Compound & Case & Functional & Remark & Result \\
\hline
the reaction Ir(CH2CH)(C2H4)(acac)* → Ir(CH2CH)(acac)* + C2H4* on Ir(100) & acac: acetylacetonate & harmonic transition-state theory on rev-vdW-DF2 & this method missed its lab check on barriers; DFT didn't follow the whole path & 200 °C forward rate constant, log10(k/s⁻¹) 6.9; 300 °C forward rate constant, log10(k/s⁻¹) 7.9; 400 °C forward rate constant, log10(k/s⁻¹) 8.7; log10 of the reverse rate constant in s⁻¹ at 300 °C, per site at unit coverages 6.9 \\
reaction RhCp(CO)2* → RhCp(CO)* + CO* on Rh(100) & - & harmonic transition-state theory on r2SCAN+rVV10//rev-vdW-DF2 & the same calculation in rev-vdW-DF2 missed its lab check on barriers; an adsorbate's ring lies on the surface, and has nearly left its metal & 200 °C forward rate constant, log10(k/s⁻¹) 11.5; 300 °C forward rate constant, log10(k/s⁻¹) 11.8; 400 °C forward rate constant, log10(k/s⁻¹) 11.9 \\